r²SCAN predicts that Te substituting for S (site 2 of 3) in a sheet of HfPt2S3Se3 (1 in 9) has a unit-cell parameter a of 3.674 Å, a unit-cell edge length b of 18.41 Å, a vertical height h between the lowest and highest atoms of 3.295 Å, an average bond length at the dopant site (3 nearest neighbors) of 2.628 Å and an areal strain based on area per atom of 1.139 %.
r²SCAN+rVV10 gives In substituting for Tl in Tl2SnF2Cl4 (C2/m) (1 in 8) a unit-cell parameter a of 8.998 Å, a unit-cell edge length b of 9.875 Å, a c of 6.654 Å, an average bond length at the dopant site (2 nearest neighbors) of 2.857 Å and a ΔV/V (per-atom volumes) of 0.022 %.
r²SCAN gives ZnMg5O6 (R3, No. 146) a unit-cell parameter a of 5.670 Å and a c of 15.25 Å.
r²SCAN gives AgNiSc2 (P4/mmm, No. 123) a unit-cell parameter a of 3.214 Å and a c of 6.869 Å.
r²SCAN predicts that La2Pd3ZnGe4 (C222) has a unit-cell parameter a of 6.128 Å, a unit-cell edge length b of 6.148 Å and a c of 10.36 Å.
r²SCAN predicts that Cd on the Ge site in Hf3Ge2 (P4/mbm, No. 127) (1 out of 12) has a unit-cell parameter a of 7.175 Å, a c of 3.684 Å, an average bond length at the dopant site (9 nearest neighbors) of 2.856 Å and a ΔV/V (per-atom volumes) of 1.153 %.
r²SCAN gives Ag on the In site (8-fold site) in In4YLa3 (P4/mmm, No. 123) (1 out of 16) a unit-cell parameter a of 3.885 Å, a c of 15.73 Å, an average bond length at the dopant site (8 nearest neighbors) of 3.366 Å and a ΔV/V (per-atom volumes) of -0.490 %.
r²SCAN predicts that Mo on the W site (next to 8 Nb) in ordered Ta0.25Nb0.75W (Pmmm, No. 47) (x_Mo = 12.5%) has a unit-cell parameter a of 3.227 Å, a unit-cell edge length b of 4.553 Å, a c of 9.144 Å, an average bond length at the dopant site (8 nearest neighbors) of 2.794 Å and a ΔV/V (per-atom volumes) of -0.022 %.